When trigonal HfSSe (#164) (at 2 gigapascals) is calculated with rev-vdW-DF2, the lowest optical phonon frequency at Γ (imaginary shown as negative) is 22.46 cm^-1.